formula; case; theory; remark; chemical shift of the O K absorption edge onset vs. the same atom with the defect absent [eV]; O K-edge XAS centroid shift vs. the same atom in the defect-free structure [eV]
InGaZnO4 in the amorphous phase; "O atom (of a hydroxyl; neighbours Zn at 2.02 Å (which has 5 O), Zn at 2.08 Å (4 O), In at 2.39 Å (6 O); H at 0.979 Å; 0.98 Å from the defect) at interstitial H (charge +1; as a hydroxyl; nearest metals Zn at 2.4 Å, Zn at 2.5 Å, Zn at 2.5 Å, In at 2.7 Å and Ga at 2.9 Å)"; LAK with a full core hole on r2SCAN geometries; "such values missed their lab check; a learned potential made the glass"; 2.04; 0.84